Computed values

When the (11-20) surface of InGaPSb [P3m1] (6.4 Å film) is calculated with GGA-PBE, the conduction band minimum below the vacuum level is 4.56 eV.
We ran PET-OMAD-S (machine-learned potential) on monoclinic RuIr [C2/m, No. 12] and found that its mean atomic volume is 13.7 Å^3/atom.
When a (010) slab of monoclinic ordered Ga1.5Al0.5AsBi [Cm, No. 8] (10.8 Å thick) is calculated with PBE+D3, the conduction band minimum below the vacuum level is 4.07 eV.
When a (110) slab of rock-salt niobium carbide (7.9 Å thick) is calculated with GGA-PBEsol, the mean density of states in a window of roughly ±0.2 eV centred on EF is 0.509 states/eV per atom.
We ran GGA-PBEsol on a (100) slab of orthorhombic NiZrSi2 [Pmn21, No. 31] (5.8 Å thick) and found that its mean density of states in a window of roughly ±0.2 eV centred on EF is 0.646 states/eV per atom.
When a (001) slab of rock-salt indium nitride [Fm-3m, No. 225] (11.8 Å thick) is calculated with rSCAN (remark: doubtful: it includes the strain energy of another functional's geometry), the specific surface energy is 1.04 J m-2.
We ran HSE06@PBE on the (010) surface of Ge2N2O [Cmc21] (11.7 Å film) and found that its conduction band minimum below the vacuum level is 4.62 eV.
We ran GGA-PBEsol on rhombohedral Sn2CuAuNi4 [R-3m, No. 166] and found that its enthalpy of formation is -0.15 eV atom⁻¹.
We ran AM05 on a neutral As interstitial (As_i) in trigonal ordered Ga0.5Al0.5P0.5As0.5 [P3m1, No. 156] (relative to the pure elements, supercell of 36 atoms) (remark: doubtful: it includes the strain energy of another functional's geometry) and found that its defect formation enthalpy ΔHf is 3.00 eV.
We ran optB88-vdW on 3R-niobium disulfide [R3m, No. 160] and found that its mean density of states in a window of roughly ±0.2 eV centred on EF is 0.916 states/eV per atom and its Fermi-surface average of vF is 2.251 10⁵ m/s.
When a (100) slab of orthorhombic ordered Sn0.5Ge0.5O2 [Cmmm, No. 65] (12.9 Å thick) is calculated with HSE06@PBE, the calculated Eg^dir is 2.373 eV.
We ran r²SCAN on a freestanding sheet of trigonal HfSTe [P3m1, No. 156] (3L) and found that its mean density of states in a window of roughly ±0.2 eV centred on EF is 0.149 states/eV per atom.
When monoclinic Zr2TiSiO8 [C2/m, No. 12] is calculated with optB88-vdW, the conduction-band effective mass is 1.03 mₑ.
We ran GGA-PBEsol on a neutral F interstitial in Si5C [Imm2] (30-atom cell) and found that its mean density of states in a window of roughly ±0.4 eV centred on EF is 0.123 states/eV per atom.
When monoclinic Nb3Ta3CN5 [Pm, No. 6] is calculated with MACE-MPA-0 (machine-learned potential), the enthalpy of formation is -0.86 eV atom⁻¹.
When a (010) slab of orthorhombic ordered Hf1.5Ti0.5N [Amm2, No. 38] (7.5 Å thick) is calculated with GGA-PBEsol, the specific surface energy is 2.58 J m-2.
We ran GGA-PBE on a (110) slab of tetragonal NiMnCoFe [P4mm, No. 99] (8.2 Å thick) and found that its mean density of states in a window of roughly ±0.2 eV centred on EF is 0.710 states/eV per atom, its spin polarization near EF is -38.85 % and its largest local magnetic moment (spin contribution) is 3.594 μ_B.
We ran GGA-PBE on a (11-20) slab of hexagonal molybdenum mononitride [P63/mmc, No. 194] (5.7 Å thick) and found that its average nearest-neighbour interatomic distance is 2.080 Å, its extent of the slab's atomic coordinates along the surface normal is 4.117 Å and its min. internuclear distance is 2.068 Å.
When a freestanding sheet of monoclinic ordered W0.5Mo0.5S1.5Se0.5 [Cm, No. 8] (3L) is calculated with PBE+D3(BJ), the energy of cleavage is 0.59 J m-2.
When a (100) slab of tetragonal ordered Ca0.5Sr0.5O2 [I422, No. 97] (7.3 Å thick) is calculated with PBE0@PBE, the calculated Eg^dir is 4.648 eV.
When cubic GaB3P4 [P-43m, No. 215] is calculated with PET-MAD-S 1.6 (machine-learned potential), the enthalpy of formation is -0.30 eV atom⁻¹.
We ran MS2 on Na2IrO3 [C2/m] and found that its magnetic moment is 0.17 μ_B/atom.
We ran HSE06@PBE on a (11-20) slab of trigonal Al3As2Sb [P3m1, No. 156] (8.3 Å thick) and found that its calculated energy gap is 1.46 eV.
We ran GLLB-SC on trigonal Pb2SrF6 [P-3m1, No. 164] and found that its hole effective mass (harmonic mean over directions) is 5.561 mₑ.
We ran PBE+D3(BJ) on a freestanding sheet of trigonal ordered In0.5Ga0.5S [P3m1, No. 156] (1L nanosheet) and found that its energy of cleavage is 0.29 J m-2.
When a (010) slab of orthorhombic NiPdSi2 [Pmn21, No. 31] (5.4 Å thick) is calculated with r²SCAN, the calculated energy gap is 0.00 eV.
We ran r²SCAN on a neutral missing Ti atom (v_Ti) in orthorhombic ordered Zr0.5Ti0.5Si [Pmn21, No. 31] (cell size N_atoms = 32) and found that its mean density of states in a window of roughly ±0.4 eV centred on EF is 0.416 states/eV per atom.
We ran GGA-PBE on tetragonal TiCu4S4 [I-42m, No. 121] and found that its a-axis length is 5.466 Å, its cell length c is 10.68 Å, its density ρ is 4.478 g/cc, its average nearest-neighbour interatomic distance is 2.326 Å and its min. internuclear distance is 2.310 Å.
We ran PBE+D3(BJ) on a C substitutional on N (C_N) (site 2 of 6) in trigonal ordered Al0.5In0.5N [P3m1, No. 156] (sublattice concentration 1/24) and found that its a-axis length is 3.050 Å, its cell length c is 16.02 Å, its average distance from the dopant site to its 6 nearest neighbors is 2.222 Å and its relative change in volume per atom is 0.501 %.
We ran GGA-PBEsol on monoclinic Al8Cd2PtNi [P2/m, No. 10] and found that its density ρ is 5.330 g/cc, its average nearest-neighbour interatomic distance is 2.471 Å, its a-axis length is 7.324 Å, its cell parameter along the b axis is 4.185 Å, its cell length c is 7.486 Å and its angle between the a and c axes of the conventional cell is 109.4 deg.
We ran PET-OMat-S (machine-learned potential) on a (11-20) slab of trigonal Al2Co [P-3m1, No. 164] (4.1 Å thick) and found that its specific surface energy is 1.54 J m-2.
When a (010) slab of monoclinic Y3LaO6 [Cm, No. 8] (3.7 Å thick) is calculated with GGA-PBE, the ionization energy is 4.59 eV.